{"compound": "KRbCdSnCl6", "space_group": "#146", "method": "r²SCAN", "remark": "doubtful: the cell and its end members may not have kept one structure", "ΔE_mix vs. R-3 Rb2CdSnCl6 and R-3 K2CdSnCl6 [meV/atom]": 1.121}